HISS run on F_O in a-In2O3, at an O site originally bonded to In at 2.05 Å, In at 2.11 Å, In at 2.20 Å, In at 2.23 Å (remark: a learned potential made the glass; not checked against measurements; one site in one model; the ion has left its site, so it's more like an interstitial near a neutral vacancy) finished: E_CBM - E(+1/−1) = -0.90 eV
r²SCAN run on N_O in amorphous In-Ga-Zn-O (In:Ga:Zn = 10:1:1), at an O site originally bonded to In at 2.07 Å, In at 2.10 Å, In at 2.16 Å (remark: a learned potential made the glass; not checked against measurements, and a related check on crystals missed; a single hole may be bound too weakly; one site in one model) finished: E_CBM - E(+1/0) = 0.74 eV, E(+1/0) - E_VBM = 0.36 eV
HSE run on interstitially incorporated O2 molecule in underdense amorphous InGaZnO4 (density 4.75 g cm⁻³), at a site beside a void where it rests at charge 0 as a triplet O2 molecule, with O bonded to no metal, and O bonded to no metal (remark: a learned potential made the glass; not checked against measurements, and a related check on crystals missed; one site in one model) finished: E_CBM - E(0/−1) = 0.36 eV
DD-PBE0 run on interstitial H in amorphous Ga-Zn oxide (Ga:Zn = 1:5), 150-atom sample no. 6 (remark: a learned potential made the glass; not checked against measurements; corrected for the glass's own relaxation) finished: thermodynamic transition level (+1/-1) below E_C (most favorable site per charge state, only hydride configurations at q = -1) = -0.39 eV, thermodynamic (+1/-1) level measured downwards from the conduction band minimum, with the site optimized separately for each charge state = -0.31 eV
HSE run on oxygen vacancy in 3:1:1 amorphous In-Ga-Zn oxide (In:Ga:Zn cation ratio), mean over 3 sites with 2 In + 1 Ga + 1 Zn around the O site (remark: a learned potential made the glass; not checked against measurements; the RPA puts such levels lower in energy; leaves out sites that trap nothing; some of its traps are shallow in r2SCAN, and may ionise in a larger cell) finished: E_CBM - E(+2/0) = -0.68 eV, (+2/0) charge transition level below the conduction band minimum, after any downhill hop in each charge state = -0.92 eV
HISS run on N_O in amorphous In-Ga-Zn-O (In:Ga:Zn = 1:2:1), at an O site originally bonded to Ga at 1.84 Å, Zn at 1.92 Å, In at 2.10 Å (remark: a learned potential made the glass; not checked against measurements, and a related check on crystals missed; a single hole may be bound too weakly; one site in one model; includes a lasting rearrangement of the glass) finished: E_CBM - E(0/−1) = 0.87 eV, E(0/−1) - E_VBM = 2.90 eV
HISS run on interstitial H in amorphous In-Ga-Zn oxide (In:Ga:Zn = 4:1:1), 174-atom sample no. 2 (remark: a learned potential made the glass; not checked against measurements) finished: thermodynamic transition level (+1/-1) below E_C (most favorable site per charge state, only hydride configurations at q = -1) = -0.69 eV, thermodynamic (+1/-1) level measured downwards from the conduction band minimum, with the site optimized separately for each charge state = -0.56 eV
r²SCAN run on molecular O2 trapped interstitially in an amorphous In/Ga/Zn oxide, In:Ga:Zn = 5:1:6, at a site beside a void where it rests at charge 0 as a triplet O2 molecule, with O bonded to no metal, and O bonded to In at 2.60 Å (remark: a learned potential made the glass; not checked against measurements, and a related check on crystals missed; one site in one model; in a larger cell the conduction band may take its electrons) finished: E_CBM - E(0/−2) = 0.22 eV, E_CBM - E(−1/−2) = 0.03 eV
r²SCAN run on Cl on O's site in amorphous Ga-Zn oxide (Ga:Zn = 1:1), at an O site originally bonded to Ga at 1.79 Å, Zn at 1.90 Å, Zn at 1.95 Å (remark: a learned potential made the glass; not checked against measurements; one site in one model; the ion has left its site, so it's more like an interstitial near a neutral vacancy) finished: E_CBM - E(+1/−1) = 0.04 eV
HSE06 (relaxed in HSE06) run on interstitial oxygen in amorphous indium zinc oxide (In:Zn = 5:1), at a site where it rests at charge 0 as a peroxide ion, with O bonded to In at 2.11 Å, In at 2.27 Å, and O bonded to Zn at 2.15 Å, In at 2.23 Å, In at 2.23 Å (remark: a learned potential made the glass; not checked against measurements, and a related check on crystals missed; one site in one model) finished: E_CBM - E(0/−1) = -0.14 eV, E_CBM - E(−1/−2) = 0.80 eV, E(0/−2) - E_VBM = 1.65 eV, E(0/−1) - E_VBM = 2.12 eV, E(−1/−2) - E_VBM = 1.18 eV
r²SCAN run on amorphous indium gallium oxide (1:1 In:Ga) with one O replaced by N, at an O site originally bonded to Ga at 1.88 Å, Ga at 1.90 Å, In at 2.18 Å (remark: a learned potential made the glass; not checked against measurements, and a related check on crystals missed; the RPA puts such levels lower in energy; one site in one model; may include the glass's own relaxation) finished: E_CBM - E(+1/−1) = 0.63 eV
HSE06 (relaxed in HSE06) run on interstitial O in amorphous In-Zn oxide (In:Zn = 1:2), at a site where it rests at charge 0 as a peroxide ion, with O bonded to Zn at 1.95 Å, Zn at 2.30 Å, In at 2.31 Å, and O bonded to Zn at 1.93 Å, Zn at 2.11 Å, Zn at 2.41 Å (remark: a learned potential made the glass; not checked against measurements, and a related check on crystals missed; one site in one model) finished: E_CBM - E(0/−1) = 0.29 eV, E_CBM - E(−1/−2) = 0.84 eV, E(0/−2) - E_VBM = 1.51 eV, E(0/−1) - E_VBM = 1.78 eV, E(−1/−2) - E_VBM = 1.23 eV